Computed values

Calculations on Ge1 Mg2 Rh2 (space group Immm) with r2SCAN yield a width of hyperbolic range of 0.00 eV and a mean interband ε2 from 800 to 2500 nm of 12.
With r2SCAN, we obtain for C1 Nb4 Te5 (space group C2/m) a nearest neighbours (Nb–C) of 2.11 Å and a nearest neighbours (Nb–Te) of 2.77 Å.
Calculations on As3 Ir4 La2 Zn1 (space group P-4m2) with r2SCAN yield an interband ε2 (3 eV) of 16 and an interband ε2 (5 eV) of 9.2.
Calculations on O23 Rb6 Si10 (space group P-62m) with r2SCAN yield a distance to the next valence band of 0.00 eV.